Calculated properties

1. Al₂STeSe (#9): r²SCAN (remark: doubtful) hole effective mass (harmonic mean over directions) 1.395 m_0
2. NaBrF₂ (#194): AM05 hole effective mass (harmonic mean over directions) 1.322 m_0
3. NaCaLuH₆ (#174): AK13 hole effective mass (harmonic mean over directions) 2.117 m_0
4. Cd5SSeTe3 (R3m): r²SCAN hole effective mass (harmonic mean over directions) 0.234 m_0
5. BaK2HfSe3S (P1): GGA-PBEsol (remark: doubtful) hole effective mass (harmonic mean over directions) 2.212 m_0
6. Pb₇CdTe₈ (#47): r²SCAN (remark: doubtful) hole effective mass (harmonic mean over directions) 0.114 m_0
7. NaAgAu₂Se₂ (#12): GGA-PBEsol hole effective mass (harmonic mean over directions) 0.494 m_0, Hill-averaged shear modulus G_H 7.83 GPa, modulus of elasticity (Hill average) 20.93 GPa, Poisson's ratio (Voigt–Reuss–Hill average) 0.336, longitudinal sound speed in the polycrystalline material 2.059 km s⁻¹
8. Mg₂CdZnSeS₃ (#8): r²SCAN (remark: doubtful) hole effective mass (harmonic mean over directions) 0.627 m_0
9. P8SeS3 (P1): rVV10 (remark: doubtful: the gap is so narrow that the bands may be inverted) hole effective mass (harmonic mean over directions) 0.589 m_0
10. SnHfSi₂O₈ (#35): r²SCAN hole effective mass (harmonic mean over directions) 1.844 m_0
11. B2CS (I-42d): DFT-LDA hole effective mass (harmonic mean over directions) 0.326 m_0, Hill-averaged shear modulus G_H 227.3 GPa, modulus of elasticity (Hill average) 514.5 GPa, elastic constant C11 481.3 GPa, elastic constant C12 89.28 GPa
12. KCuF2 (R-3m): mBEEF (remark: doubtful) hole effective mass (harmonic mean over directions) 5.499 m_0
13. LiCd₂AlS₄ (#121): AK13 hole effective mass (harmonic mean over directions) 0.837 m_0
14. SrHOBr (#186): MS2 hole effective mass (harmonic mean over directions) 1.404 m_0
15. Lu₃GaC₂F₄ (#8): r2SCAN+D3(BJ) (remark: doubtful) hole effective mass (harmonic mean over directions) 0.857 m_0
16. Sn₂Ge₂STeSe₂ (#6): r2SCAN+rVV10 hole effective mass (harmonic mean over directions) 1.355 m_0, highest Γ-point phonon frequency of the simulation cell 258.1 1/cm, mixing energy relative to Sn₂Ge₂SSe₃ and Sn₂Ge₂STe₃ in the Pm structure -0.699 meV atom⁻¹
17. Li2PtO3 (C2/m): GGA-PBEsol (remark: doubtful: two programs disagree under PBEsol) hole effective mass (harmonic mean over directions) 2.317 m_0
18. YAlO3 (P21/m): DFT-LDA (remark: doubtful) hole effective mass (harmonic mean over directions) 1.952 m_0
19. SrCd₂O₃ (#71): r²SCAN hole effective mass (harmonic mean over directions) 1.107 m_0
20. Li₆BiSb (#123), 1/1 SL: GGA-PBEsol hole effective mass (harmonic mean over directions) 0.241 m_0, Hill-averaged shear modulus G_H 25.50 GPa, modulus of elasticity (Hill average) 60.40 GPa, Poisson's ratio (Voigt–Reuss–Hill average) 0.184, longitudinal sound speed in the polycrystalline material 3.884 km s⁻¹, speed of sound (shear waves, polycrystal) 2.417 km s⁻¹
21. LaYAg₂Te₄ (#4): HISS hole effective mass (harmonic mean over directions) 0.437 m_0, mixing energy relative to YAgTe₂ and LaAgTe₂ in the P212121 structure 4.113 meV atom⁻¹
22. MgB₂Se₂S₂ (#8): GGA-PBEsol (remark: doubtful) hole effective mass (harmonic mean over directions) 0.573 m_0
23. ordered InP₀.₈As₀.₂ (#44): r²SCAN hole effective mass (harmonic mean over directions) 0.151 m_0
24. BaSrMgAs₂ (#8): r²SCAN hole effective mass (harmonic mean over directions) 0.466 m_0, highest Γ-point phonon frequency of the simulation cell 269.6 1/cm, mixing energy relative to Ba₂MgAs₂ and Sr₂MgAs₂ in the Cmc21 structure 8.808 meV atom⁻¹